DFT results

NbSi2 (P6222), free-standing 0.44 nm thick (0001) film, 2 atomic layers by r²SCAN → DOS at E_F 0.519 states/(eV atom)
Nb (Im-3m), free-standing 1.73 nm diameter [111] nanowire, 37 atoms per repeat by r²SCAN (remark: magnetic here, unlike the bulk, perhaps spuriously; functionals differ widely on its moments; its moments gain little, and may vanish with more k-points; another spin state competes) → DOS at E_F 1.04 states/(eV atom)
RuSi (ruthenium monosilicide) (Pm-3m, no. 221), random distribution of silicon vacancies, 12% of Si sites, equivalent to 6.1 per 100 total lattice sites by GGA-PBEsol → DOS at E_F 0.46 states/(eV atom)
Rh (Fm-3m), free-standing 1.14 nm thick (100) film, 6 atomic layers by r²SCAN → DOS at E_F 1.28 states/(eV atom)
Al3Ti (titanium trialuminide) (I4/mmm, no. 139), random distribution of aluminum vacancies, tetragonal D022, Al-site defect fraction 16%, equivalent to 12.0 in every 100 lattice sites by r2SCAN on PBEsol geometries (remark: the lattice partly rebuilt itself on relaxing; a cell changed shape, which a film might not allow; not fully relaxed) → DOS at E_F 0.60 states/(eV atom)
Ni2Al3 (P-3m1, no. 164), random distribution of nickel vacancies, 15% of Ni sites, equivalent to 6.0 per 100 total lattice sites by GGA-PBEsol → DOS at E_F 0.31 states/(eV atom)
non-crystalline Ti36W54N10, prepared by the melt-quenching technique by r2SCAN on PBEsol geometries (remark: its elements have begun to separate, so it may depend on the cell's size; a learned potential made the glass) → density of states at the Fermi energy N(E_F) 0.77 states/(eV atom)
Al (aluminium) (Fm-3m, no. 225), P randomly substituted for Al, c = 12.0/100 per lattice site by r2SCAN on PBEsol geometries → DOS at E_F 0.37 states/(eV atom)
CuAl2 (copper dialuminide) (I4/mcm, no. 140), random distribution of aluminum vacancies, 9% of Al sites, equivalent to 6.2 per 100 total lattice sites by GGA-PBEsol → DOS at E_F 0.37 states/(eV atom)
RhSi (rhodium monosilicide) (Pnma, no. 62), random distribution of rhodium vacancies, 12% of Rh sites, equivalent to 6.0 per 100 total lattice sites by LDA on PBEsol geometries → DOS at E_F 0.32 states/(eV atom)
RhAl (rhodium aluminide) (Pm-3m, no. 221), freestanding 0.84 nm thick membrane with (110) surface orientation, made, number of atomic layers N = 4 by PBEsol on rescaled r2SCAN geometries → DOS at E_F 0.425 states/(eV atom)
Cu3Al (Pmmn, no. 59), site-exchange disorder, chemical long-range order 0.00 on a scale from 0 for random to 1 for ordered by GGA-PBEsol → DOS at E_F 0.30 states/(eV atom), E − E_perfect per atom 0.069 eV atom⁻¹
Ru (P63/mmc), free-standing 1.35 nm thick (11-20) film, 10 atomic layers by RPBE on rescaled r2SCAN geometries (remark: functionals differ widely on its moments) → DOS at E_F 1.06 states/(eV atom)
Ta (tantalum metal) (Im-3m, no. 229), freestanding 0.94 nm thick membrane with (110) surface orientation, made, number of atomic layers N = 4 by RPBE on rescaled r2SCAN geometries → DOS at E_F 1.21 states/(eV atom)
TaN (tantalum mononitride) (P-6m2, no. 187), Al randomly substituted for Ta, 12% of Ta sites, equivalent to 5.9 per 100 total lattice sites by LDA on PBEsol geometries → DOS at E_F 0.27 states/(eV atom)
RuAl (ruthenium monoaluminide) (Pm-3m, no. 221), freestanding nanowire (growth direction [111], diameter 1.56 nm), 74 atoms/cell, cell formula Al37Ru37 by RPBE on rescaled r2SCAN geometries (remark: functionals differ widely on its moments) → DOS at E_F 0.984 states/(eV atom)
WSi2 (tungsten silicide) (I4/mmm, no. 139), randomly located nitrogen interstitial defects (N_i), c = 5.8/100 per lattice site by r2SCAN on PBEsol geometries → DOS at E_F 0.13 states/(eV atom)
Mo2N (I41/amd), free-standing 0.43 nm thick (100) film, 2 atomic layers by PBEsol + non-self-consistent spin-orbit coupling on rescaled r2SCAN geometries → DOS at E_F 0.964 states/(eV atom)
Au (Fm-3m), free-standing 0.48 nm diameter [110] nanowire, 3 atoms per repeat by RPBE on rescaled r2SCAN geometries → DOS at E_F 0.603 states/(eV atom)
TiSi2 (titanium disilicide) (Fddd, no. 70), Ge randomly substituted for Si, 9% of Si sites, equivalent to 6.2 per 100 total lattice sites by r2SCAN on PBEsol geometries → DOS at E_F 0.35 states/(eV atom)
Ni2Si (dinickel silicide) (Pnma, no. 62), random distribution of silicon vacancies, 36% of Si sites, equivalent to 12.0 per 100 total lattice sites by r2SCAN on PBEsol geometries (remark: the lattice partly rebuilt itself on relaxing; not fully relaxed) → DOS at E_F 0.66 states/(eV atom)
NbAs (niobium monoarsenide) (I41md, no. 109), freestanding 1.18 nm thick membrane with (001) surface orientation, made, 8 atomic layers thick, inequivalent surfaces, Nb-terminated top covered by an ordered fluorine overlayer at 8.3 atoms nm⁻² by PBEsol + non-self-consistent spin-orbit coupling on rescaled r2SCAN geometries → DOS at E_F per conductor atom 0.518 states/(eV atom)
NiSi (nickel monosilicide) (Pnma, no. 62), freestanding 0.77 nm thick membrane with (100) surface orientation, made, atomic layers: 12, termination: Si on Ni (both surfaces), as-cut outer layer spacing: 0.87 Å, adsorbate: F (ordered, top surface), coverage: 5.4 atoms/nm² by PBEsol on rescaled r2SCAN geometries → DOS at E_F per conductor atom 0.487 states/(eV atom)
CoSi (cobalt monosilicide) (P213, no. 198), C randomly substituted for Si, 24% of Si sites, equivalent to 12.0 per 100 total lattice sites by LDA on PBEsol geometries (remark: many defects may have changed form on relaxing; not fully relaxed) → DOS at E_F 0.30 states/(eV atom)